Calculated properties

LAK on r2SCAN geometries predicts that an O atom (bonded to 2 In and 1 Ga at 1.84 to 2.18 Å) in amorphous phase of In-Ga-Zn-O with 4:2:3 cation stoichiometry (no defects, quench #5) (remark: such values missed their lab check; a learned potential made the glass) has a quadrupole coupling C_Q of ¹⁷O of 5.36 MHz. r²SCAN predicts that an O atom (bonded to 2 Ga and 1 Zn; 3.00 Å from the defect) at an O vacancy (charge +2; the missing O was bonded to 1 Ga and 2 Zn; nearest metals Zn at 1.9 Å, Ga at 2.1 Å, Zn at 2.6 Å, Zn at 2.8 Å and Zn at 3.3 Å) in amorphous InGaZnO₄ (remark: such values missed their lab check; a learned potential made the glass) has a quadrupole coupling C_Q of ¹⁷O of 5.24 MHz and a field-gradient asymmetry η of 0.59. LAK on r2SCAN geometries gives an O atom (bonded to 2 In, 1 Ga and 1 Zn; to 3 In and 1 Ga without the defect; 3.68 Å from the defect) at an O vacancy holding two H (charge +2; as one H on metal and a hydroxyl; the missing O was bonded to 3 In and 1 Zn; nearest metals In at 2.1 Å, In at 2.1 Å, In at 2.6 Å, Zn at 2.7 Å and In at 3.6 Å) in amorphous In-Ga-Zn oxide (In:Ga:Zn = 5:1:3) (remark: such values missed their lab check; a learned potential made the glass; includes a lasting rearrangement of the glass) a quadrupole coupling C_Q of ¹⁷O of 3.30 MHz. r²SCAN gives an O atom (bonded to 4 In; 2.81 Å from the defect) at interstitial H (charge -1; as H on metal; nearest metals Zn at 1.7 Å, In at 2.0 Å, Zn at 2.7 Å, In at 2.8 Å and In at 3.2 Å) in amorphous In-Zn oxide (In:Zn = 2:1) (remark: such values missed their lab check; a learned potential made the glass; usually not the lowest form at this charge) a quadrupole coupling C_Q of ¹⁷O of -2.35 MHz and a field-gradient asymmetry η of 0.11.